* lithium germanide LiGe in P4/mmm, tetragonal: PBEsol calculated band gap 0.00 eV
* sodium titanium tantalum sulfide NaTiTaS4 in P2/m, monoclinic: PBEsol magnetic moment 0.00 μB/atom